When the lithium barium titanium selenide Li$_2$BaTiSe$_4$ [I$\bar{4}$2m, tetragonal] is calculated with r²SCAN+rVV10 shifted to the HSE06 gap, the refractive index at 589 nm (across c) is 2.59 and the refractive index at 589 nm (along c) is 2.62. When LaMnRuGe2 [I-4m2] is calculated with r2SCAN, the shear modulus is 64.1 GPa, the Young's modulus is 161 GPa, the Poisson ratio is 0.25, the density is 7.76 g/cm³, the hydrostatic bulk modulus is 108 GPa and the universal anisotropy index is 0.36. We ran r2SCAN on the potassium barium iridium oxide K$_3$Ba$_3$IrO$_8$ [R$\bar{3}$m, rhombohedral] and found that its states at the Fermi level is 0.64 per eV per atom. When the rubidium lanthanum plutonium oxide Rb$_2$LaPuO$_6$ [Fm$\bar{3}$m, cubic] is calculated with r²SCAN+U, the formation energy is -2.7 eV per atom.